DFT results

compound; system; theory; remark; NQCC C_Q for Ga-71 [MHz]; electric field gradient asymmetry parameter
am-Ga2O3; "Ga atom (bonded to 5 O; 3.09 Å from the defect) at interstitial H (charge -1; as a hydroxyl; nearest metals Ga at 2.5 Å, Ga at 2.5 Å, Ga at 2.8 Å, Ga at 2.9 Å and Ga at 3.1 Å)"; DFT (r2SCAN); "such values missed their lab check; a learned potential made the glass; metals trap two of the electrons"; 4.2; 0.66